Simulation summary

## Tl3Nd2TbTe6 in C2/m
r2SCAN+rVV10 results
mean Bader charge (Tl): 0.50 e
mean Bader charge (Nd): 1.75 e
mean Bader charge (Tb): 1.76 e
mean Bader charge (Te): -1.12 e

## K2CeYO4 in P2/m
r2SCAN+U results
electron density of states mass: 1.3 m_e
effective density of conduction states at 300 K: 3.6e+19 per cm³
distance to the next conduction band of its spin: 0.04 eV
hole density of states mass: 26 m_e
effective density of valence states at 300 K: 3.4e+21 per cm³
distance to the next valence band of its spin: 2.93 eV

## RhPdBi2 in P-3m1
r²SCAN results
unscreened plasma energy of free electrons: 6.31 eV
least unscreened plasma energy over polarisations: 5.41 eV
lowest plasmon: 14.10 eV
plasmonic quality −ε1/ε2 at 633 nm: 0.62
sunlight absorbed by an opaque piece: 31 %
daylight through a 10 nm film: 27 %

## Mg2AgSn in P21/m
r²SCAN results
absorption of a small sphere in water (400 to 700 nm): 11 μm²/μm³
absorption of a small sphere in water (700 to 1350 nm): 4.3 μm²/μm³

## Sr2ZnHfS5 in Cmc21
r²SCAN results
elastic constant (C11): 130 GPa
elastic constant (C12): 28.7 GPa
elastic constant (C13): 28.9 GPa
elastic constant (C22): 80.1 GPa
elastic constant (C23): 40.9 GPa
elastic constant (C33): 70.1 GPa

## Ba3Rh4In2 in C2/m
r²SCAN results
resistivity times mean free path along worst axis: 60.1 ×10⁻¹⁶ Ω m²

## BiPaSe4 in P2/m
r2SCAN+rVV10 results
mean Bader basin volume (Bi): 24.0 Å³
mean Bader basin volume (Pa): 20.2 Å³
mean Bader basin volume (Se): 34.8 Å³

## KCrUO6 in P21/c
r2SCAN+U results
electron effective mass: 40.00 electron masses